| Compound | Space group | System | Functional | Remark | Result |
|---|---|---|---|---|---|
| gas-phase protolysis Pt(CH3)(NH2)2Cp + NH3 → Pt(NH2)3Cp + CH4 | - | - | transition-state theory with Eckart tunneling on PW6B95-D3(BJ)//ωB97X-D3(BJ) | the same calculation in ωB97M-V missed its lab check on rates | log10 of the high-pressure-limit rate constant (cm³ molecule⁻¹ s⁻¹) at 100 °C -38.5; log10 of the high-pressure-limit rate constant (cm³ molecule⁻¹ s⁻¹) at 200 °C -33.4; log10 of the high-pressure-limit rate constant (cm³ molecule⁻¹ s⁻¹) at 300 °C -30.0; log10 of the high-pressure-limit rate constant (cm³ molecule⁻¹ s⁻¹) at 400 °C -27.5 |
| aqueous cleavage of the Ti-N bond of Ti(OOH)(OH)2-NHTi(OH)3 (a cluster model of titanium nitride in peroxide) by HF | - | 3 further explicit waters, etchant at 1 mol/L, a path on which the metal first binds the new group | r2SCAN-D4/SMD//B3LYP-D4 | this method missed its lab check; the change with temperature is unreliable; the metal has fewer neighbors than in many solids, so may react far more easily than its film; the metal may hold too few waters; ωB97M-V's barriers on metals are below measured ones; forms with a further bridge, which can be much lower, were left out | log10 k (Eyring, per bond, k in s⁻¹, 80 °C, 1 M etchant) 10.7 |
| gas-phase dissociative ionization e⁻ + SiCl(OMe)3 → SiCl(OMe)2 + OCH3⁺ (rearranged) + 2 e⁻ | - | - | CCSD(T)//ωB97X-D3(BJ) | not checked against measurements | thermodynamic energy threshold E$_{thr}$ at 0 K 12.49 eV |
| Co at the coincidence interface of Rh(111) with Ti(0001) | - | one solute atom per 1.00 nm², matched at 16:13 surface cells, rotated by 13.9°, Ti strained by 1.6% and 1.6% | r2SCAN | this method missed its lab check; an idealized interface, with no sites tried inside the Ti; a lower structure may exist; the conductor would break within itself first | change in ideal work of separation per segregant atom, Rice-Wang thermodynamic model, segregant on the Rh fracture surface (negative if embrittling) -0.20 eV; change in work of separation per unit area (solute on the Rh fracture surface) -0.03 J/m2 |
| atomic N adsorbed on amorphous Si3N4 with 4.3 F and 4.3 NH per nm² | - | coverage 0.86 per nm² | r2SCAN+rVV10 | one small patch, and a learned potential made the glass; the surface is metastable, as it has a lower form; a bond of the surface opens | surface preparation energy (distortion to the adsorption geometry) 5.69 eV; interaction energy of the deformed adsorbate and surface -8.55 eV; E$_c$^nl contribution to E$_{ads}$ -0.12 eV; adsorption-induced change in zero-point energy 0.15 eV; highest harmonic vibrational frequency of the adsorbate 1451 cm-1 |
| tetragonal PbTiO3 | P4mm | vanadium (V, which isn't a vacancy) on Pb's site | HSE06 | - | distance between V and its nearest neighbor O in the +3 charge state 1.55 Å; Δr(V) from the lattice site, q = +3 0.97 Å; distance between V and its nearest neighbor O in the +1 charge state 1.94 Å; Δr(V) from the lattice site, q = +1 0.78 Å; distance between V and its nearest neighbor O in the 0 charge state 1.98 Å; Δr(V) from the lattice site, q = 0 0.89 Å |
| amorphous In-Ga-Zn oxide (In:Ga:Zn = 4:1:1) | - | O atom (bonded to 3 In and 1 Zn; 2.80 Å from the defect) at interstitial H (charge -1; as a hydroxyl; nearest metals Zn at 2.4 Å, In at 2.5 Å, Zn at 2.7 Å, In at 2.8 Å and In at 3.0 Å) | HSE06 on r2SCAN geometries | such values missed their lab check; a learned potential made the glass; it may ionize in a larger cell; metals trap two of the electrons, and in HSE06 such forms are almost never as stable as charge +1 | nuclear quadrupole coupling constant C_Q of ¹⁷O 3.84 MHz |
| the fourth intermediate in the aqueous cleavage of the Si-N bond of Si(NHSiH3)F2-NHSiH3 (a cluster model of silicon nitride) by two HF | - | 3 further explicit waters, etchant at 1 mol/L, its parts already together, associative path; at this point: adduct | B3LYP-D4/C-PCM | - | length of the Si–N bond to the leaving group 1.937 Å; new Si–O bond length 1.829 Å; bond angle between the newly attached and departing groups 88 degrees |
| single Pd atom inserted into an amorphous SiN:H network with 20 at.% H | - | charge -1, Fermi level at mid-gap, mean over cells' lowest sites | DD-PBE0 on r2SCAN geometries | not checked against measurements; the glass is a bond-switching model; the guest binds to a flaw of the glass in some cells | solution energy relative to a free Pd atom -0.96 eV |
| α-quartz silicon dioxide | - | vacancy–hydrogen complex (V$_{\mathrm{O}}$–H$_{\mathrm{i}}$), net spin 0 μB at charge +1 and 1 μB at charge 0 | HISS | one charge is never the lowest (negative U); such values missed their lab check | reorganisation energy λ for q = +1, starting at the q = 0 equilibrium geometry 3.11 eV |
| titanium monosilicide | Pnma, No. 62 | platinum diffusing by the vacancy mechanism, on Ti's site, paired with a vacancy of Ti, axes b < c < a | PBEsol on r2SCAN geometries | not checked against measurements | solute–vacancy binding energy (positive = attractive) 0.51 eV |
| gas-phase oxidative addition WCp2 + HCl → WHCp2Cl | - | - | transition-state theory with Eckart tunneling on PBE0-D3(BJ)//ωB97X-D3(BJ) | the same calculation in ωB97M-V missed its lab check on rates; needs a change of spin, so may be far slower; overstated, as the saddle lies below the reactants; may be far slower at low pressure; strong spin-orbit coupling is left out | log10 of the high-pressure-limit rate constant (cm³ molecule⁻¹ s⁻¹) for the triplet pathway at 100 °C -9.8; log10 of the high-pressure-limit rate constant (cm³ molecule⁻¹ s⁻¹) for the triplet pathway at 200 °C -10.3; log10 of the high-pressure-limit rate constant (cm³ molecule⁻¹ s⁻¹) for the triplet pathway at 300 °C -10.7; log10 of the high-pressure-limit rate constant (cm³ molecule⁻¹ s⁻¹) for the triplet pathway at 400 °C -10.9 |
| pre-reaction complex of the gas-phase ligand exchange TaHBr$_4$ + AlH$_3$ → TaH$_2$Br$_3$ + AlH$_2$Br | - | singlet | PBE0-D3(BJ)//ωB97X-D3(BJ) | not checked against measurements | H(298 K) − ΣH(free reactants, 298 K) -129.3 kJ mol⁻¹ |
| amorphous Ga-Zn mixed oxide with a molar Ga-to-Zn ratio of 1:2 | - | O atom (of a hydroxyl; neighbours Ga at 1.88 Å (which has 4 O), Zn at 1.96 Å (4 O); H at 0.993 Å; 0.99 Å from the defect) at interstitial H (charge +1; as a hydroxyl; nearest metals Zn at 2.4 Å, Ga at 2.4 Å, Zn at 2.5 Å, Zn at 2.7 Å and Ga at 2.9 Å) | LAK on r2SCAN geometries | such values missed their lab check; a learned potential made the glass | nuclear quadrupole coupling constant C_Q of ¹⁷O 5.74 MHz; EFG asymmetry parameter η 0.79 |
| corundum (aluminium oxide) | - | nitrogen–zirconium complex (NO–ZrAl), charge -1, spin 1/2, about C1 symmetry, nucleus: O with 3 Al at 1.79 to 1.99 Å and 1 Zr at 2.09 Å, 2.09 Å from the atom with the most spin | DD-PBE0 on HSE06 geometries | - | ¹⁷O isotropic hyperfine coupling constant 0.32 MHz; anisotropic ¹⁷O hyperfine coupling constant b (A∥ = a + 2b) -5.24 MHz; ¹⁷O NQCC -2.51 MHz; Voronoi atomic spin population ρ 0.064 electrons |
| polar orthorhombic (Pca21) ZrO2 with Nd on 6.25% of the cation sites and compensating vacancies on 1.56% of the O sites | - | (001) film at -2% biaxial strain, one quasi-random Zr30Nd2O63 cell, uniform polarization reversal through the tetragonal structure | PBEsol | not checked against measurements | ΔE$_{sw}$ (switching barrier) 34.7 meV per formula unit; energy of the switched state referenced to the as-built state, dopants staying on the same sites 30.0 meV per formula unit; switched charge density along c divided by two (P$_s$) 50.3 μC/cm² |
| the reaction SiF2* → SiF* + F* on Pt(111) | - | - | rev-vdW-DF2 | not checked against measurements | energy of reaction with all species adsorbed separately 1.65 eV |
| reaction RhCl(CO)$_2$* → Rh(CO)$_2$* + Cl* on Si-terminated MnP-type RhSi(011) (axes b < a < c) precovered with 12.6 Si per nm² | - | 1.58 nm² cell | r2SCAN+rVV10//rev-vdW-DF2 | the same calculation in rev-vdW-DF2 missed its lab check on clean surfaces' barriers; the saddle has no imaginary mode on a rigid slab; the search may have missed a lower arrangement of the layer; the saddle is mainly another motion than the bond's breaking | energy of the activated complex relative to the reactant in the gas phase -3.11 eV; difference in gas-referenced transition-state energy between the covered and clean surfaces (covered − clean) 0.51 eV |
| a-InGaZnO$_4$ with 6.9 surface OH sites per nm² | - | band of the bend of CH bonded to two C and O (mixed with the umbrella of CH3 bonded to C; 2 modes per cell) at the reacting site after the step O-AlMe(OiPr)* + H2O → O-Al(OH)(OiPr)* + CH4 (earlier: AlMe2(OiPr) monomer binds at O-H and loses Me as CH4), 1.2 nm² cell | r2SCAN+rVV10 | one small patch, and a learned potential made the glass; the product may have lower forms | participation of the named motion in the band 52 % |
| short-circuited Mo(110)/Pca2_1-Hf$_{0.5}$Zr$_{0.5}$O$_2$(001)/Mo(110) heterostructure | - | 8 cation planes thick, ordered alloy, bcc Mo strained to fit the film, abrupt single-domain model, polarization counted from cubic fluorite, with Ti in place of the metal of the electrode's first plane at its top interface | PBEsol with a finer k-mesh on r2SCAN+rVV10 geometries | not checked against measurements | energy asymmetry between the polar states, E(P$_{up}$) − E(P$_{down}$) 0.54 J/m2 |
| Co(CO)$_3$(NO) on Co/Si-terminated CoSi(100) with 5.1 preadsorbed CH$_3$ per nm² | - | 1.17 nm² cell | rev-vdW-DF2 | the surface itself rearranges; the layer rearranges into a higher form than its reference, and a lower one may exist; an adsorbed state may be short-lived | net charge of the adsorbed species by Bader analysis -2.14 e; work function change upon adsorption, ΔΦ 0.56 eV; highest harmonic wavenumber of the adsorbate 1998 cm-1 |
| protonolysis reaction SiH$_2$Cl$_2$(g) + CH$_3$C(O)OH(g) → SiH$_2$ClOC(CH$_3$)(O)(g) + HCl(g) | - | - | PBE0-D3(BJ)//ωB97X-D3(BJ) | the same calculation in ωB97M-V missed its lab check on activation energies | activation enthalpy at 298 K relative to the separated reactants on the singlet surface 41.6 kJ mol⁻¹ |
| CoH(PF$_3$)$_4$* + H* → Co(PF$_3$)$_4$* + H$_2$* on Si-terminated CoSi$_2$(111) with a H precoverage of 8.1 per nm² | - | 1.49 nm² cell | harmonic transition-state theory on RPBE//rev-vdW-DF2 | the layer has a lower arrangement that the search missed; may be too fast, as any rise to the separated fragments isn't counted; further bonds break past the saddle | log10 of the forward reaction rate per site in s⁻¹ at unit coverages and 200 °C 3.1; log10 of the forward reaction rate per site in s⁻¹ at unit coverages and 300 °C 4.9; log10 of the forward reaction rate per site in s⁻¹ at unit coverages and 400 °C 6.3 |
| amorphous Ga-Zn oxide (Ga:Zn = 2:1) | - | Zn atom (bonded to 4 O; 3.98 Å from the defect) at an O vacancy holding two H (charge 0; as two H on metals; the missing O was bonded to 2 Ga and 1 Zn; nearest metals Ga at 1.7 Å, Zn at 1.8 Å, Ga at 2.1 Å, Ga at 3.0 Å and Ga at 3.3 Å) | r2SCAN | not checked against measurements; a learned potential made the glass; with the core hole its sign may differ | Zn 1s XPS binding energy shift (initial-state approximation) referenced to the mean of all Zn sites in the defect-free film 0.43 eV; initial-state Zn 1s core-level shift (CLS) from the same atom's binding energy in the pristine structure 0.07 eV |
| one additional Ni atom in a densified amorphous SiO$_2$ network | - | charge +1, mean over cells | PBEsol on r2SCAN geometries | not checked against measurements; the glass is a bond-switching model | energy barrier to migrate 10 Å from the most stable site 0.81 eV |
| amorphous In-Ga-Zn-O (In:Ga:Zn = 10:1:1) | - | O atom (bonded to 3 In; 3.56 Å from the defect) at an O vacancy holding one H (charge -1; as H on metal; the missing O was bonded to 3 In and 1 Ga; nearest metals In at 1.8 Å, Ga at 1.9 Å, In at 2.4 Å, In at 2.8 Å and In at 3.4 Å) | LAK on r2SCAN geometries | such values missed their lab check; a learned potential made the glass; it may ionize in a larger cell; metals trap two of the electrons, and in HSE06 such forms are almost never as stable as charge +1 | nuclear quadrupole coupling constant C_Q of ¹⁷O 5.07 MHz |
| GaAs | F-43m | Ni on Ga's site at the As core of the 30° Shockley partial, Burgers vector 1/6⟨112⟩, line along ⟨110⟩, glide plane (111), core structure: glide set, with its core atoms paired along the line, one defect per 16.0 Å of line | HSE06 on r2SCAN geometries | not checked against measurements | equilibrium charge state q at the dislocation core for E$_F$ = E$_{VBM}$ + E$_g$/2 -1 e; stable q (bulk site, E$_F$ − E$_V$ = E$_g$/2) -1 e; 0/-1 charge-state transition energy in the bulk crystal, away from the dislocation, referenced to the bulk valence band edge 0.11 eV; -1/-2 charge-state transition energy in the bulk crystal, away from the dislocation, referenced to the bulk valence band edge 1.26 eV |
| amorphous In-Ga-Zn-O (In:Ga:Zn = 1:1:4) | - | O atom (bonded to 2 In and 2 Zn; 2.91 Å from the defect) at an O vacancy holding two H (charge +2; as one H on metal and a hydroxyl; the missing O was bonded to 2 In and 2 Zn; nearest metals In at 1.9 Å, Zn at 2.1 Å, Zn at 2.2 Å, Ga at 3.1 Å and In at 3.2 Å) | HSE06 on r2SCAN geometries | such values missed their lab check; a learned potential made the glass | nuclear quadrupole coupling constant C_Q of ¹⁷O 3.49 MHz |
| Si-rich hydrogenated amorphous silicon nitride (a-SiN:H, 13 at.% H, Si$_{52}$N$_{56}$H$_{16}$ supercell) | - | reaction Si-N + HCl → Si-Cl + H-N of one molecule with one Si-N bond, at one 1.75 Å bond picked as typical, with the attacked Si bonded to 1 H and 3 N, and the leaving N to 3 Si at angles of 108° and 133° to the bond | rev-vdW-DF2 on r2SCAN+rVV10 geometries | not checked against measurements; the glass is a bond-switching model | insertion energy of the intact molecule from the gas phase to a site beside the bond in the empty glass 1.12 eV |
| aqueous-phase Si–Si bond scission in the SiH(SiH$_3$)F-SiH$_3$ cluster model of Si through acid hydrolysis by H$_3$O⁺ | - | 3 further explicit waters, etchant at 1 mol/L, associative path | DLPNO-CCSD(T)/CBS//B3LYP-D4 plus ωB97M-V/SMD solvation | this method missed its lab check; probably too high, as the hydronium must stay beside the bond | effective activation Gibbs energy at 25 °C (maximum rise above the lowest preceding minimum, reactants included) 174.8 kJ mol⁻¹; log10 k (Eyring, per bond, k in s⁻¹, 25 °C, 1 M etchant) -17.8 |
| CH$_3$NCH$_2$ on Si-terminated Mo$_5$Si$_3$(110) | - | - | optB88-vdW//rev-vdW-DF2 | the same calculation in rev-vdW-DF2 missed its lab check | adsorption energy E$_{ads}$ (negative = bound) -2.28 eV; formation energy relative to CH$_4$(g), NH$_3$(g) and H$_2$(g) 0.76 eV |
| AlN(0001), with NH2 on three in four of the top Al atoms and NH3 on the rest, then modified (NH2 replaced by Cl: 1.0 per nm²) | - | recoil ejection of Cl from the surface, kick along the outward normal to the Cl atom, which has 1 Cl-Al bond to the surface and lies 0.22 Å below the highest atom, 1.00 nm² cell at 0 K | RPBE on r2SCAN geometries | not checked against measurements | single-point removal energy of neutral Cl with no geometry optimization 4.67 eV |